First-principles data

freestanding HfO2 membrane with (100) faces and 4 cation layers, derived from the centrosymmetric Pbcn polymorph, bare slab, Miller indices for a 4.9 × 5.7 × 5.2 Å cell
functional: r2SCAN+rVV10
remark: this method missed its lab check
change from the bulk in the spacing between cation layers 1 and 2 (counted from the surface, mean of both faces): -0.8 %
change from the bulk in the spacing between cation layers 2 and 3 (counted from the surface, mean of both faces): 0.3 %

unsupported (211) nanosheet comprising 5 cationic layers of antipolar Pbca-ZrO2, 10.1 × 5.3 × 5.1 Å cell setting, +3% equibiaxial strain, adsorbate-free
functional: r2SCAN+rVV10
remark: this method missed its lab check
change from the bulk in the spacing between cation layers 1 and 2 (counted from the surface, mean of both faces): -0.2 %
change from the bulk in the spacing between cation layers 2 and 3 (counted from the surface, mean of both faces): -1.8 %